monoclinic PtCuO2 (P2/m, no. 10) by SevenNet-l3i5 (machine-learned potential) -> atomic volume 12.2 Å3/atom
cubic NaSrTiNbO6 (F-43m, no. 216) by DD-PBE0 -> calculated bandgap 3.10 eV
Be2SnPbAs4 (I-4), at 4 GPa by HSE06 -> calculated bandgap 0.53 eV
orthorhombic MoPdPt (Cmmm, no. 65) by HSE06 -> compression modulus 250 GPa
tetragonal La3Au2 (I4/mmm, no. 139) by AM05 (remark: doubtful: it includes the strain energy of another functional's geometry) -> E_form -0.56 eV/atom
tetragonal FeCo2PtN (P4/mmm, no. 123), at a pressure of 3 GPa by PBEsol -> atomic volume 10.6 Å3/atom
tetragonal Nb6ON5 (I4/mmm, no. 139) by rMS-RPBEl -> calculated bandgap 0.00 eV
tetragonal CdMgO2 (I-42d, no. 122) by PBEsol -> E_form -1.83 eV/atom
orthorhombic bismuth phosphide (BiP) (Pnma, no. 62), at a pressure of 0.5 GPa by MACE-MPA-0 (machine-learned potential) -> atomic volume 26.7 Å3/atom
triclinic C4H5N3O2 (P1, no. 1), uniaxial ε_[010] = +2%, ε_⊥ = 0 by DD-r2SCANH -> calculated bandgap 5.13 eV
cubic UCo2 (Fd-3m, no. 227) by PBEsol -> calculated bandgap 0.00 eV [measured: band gap = 0 eV (a metal, no gap)]
orthorhombic ZrSPo (Pnma, no. 62), +2% axial strain in the [100] direction by vdW-DF2 -> strain energy per atom 2.382 meV atom⁻¹, stress along the uniaxial loading direction (positive for tension) 1.273 GPa